Computed values

a Si dangling bond (backed by three O) near the interface of SiO2 on Si0.75Ge0.25(110) strained to Si, 4.3 Å into the amorphous SiO2 from interface 2, total charge 0, reaction: Si-F + H2O → Si-OH + HF / HSE06 hybrid DFT (remark: one path at one site in one model; not checked against measurements) / initial-state energy relative to the isolated neutral passivated site and gas-phase H2O 0.42 eV / transition-state energy ETS referenced to the isolated neutral passivated dangling bond and H2O(g) 1.68 eV / energy of the final configuration relative to an isolated uncharged passivated centre and one H2O molecule in vacuum 0.92 eV
germanium dangling bond with two Si back-bonds and one Ge back-bond near the SiO2/Si0.5Ge0.5(001) interface, Si0.5Ge0.5 relaxed, 1.4 Å into the Si0.5Ge0.5 from interface 1, total charge 0, reaction: Ge-Cl + H2O → Ge-OH + HCl / r2SCAN meta-GGA (remark: one path at one site in one model; an end point may not be fully relaxed; not checked against measurements) / initial-state energy relative to the isolated neutral passivated site and gas-phase H2O 0.04 eV / energy of the final configuration relative to an isolated uncharged passivated centre and one H2O molecule in vacuum 0.81 eV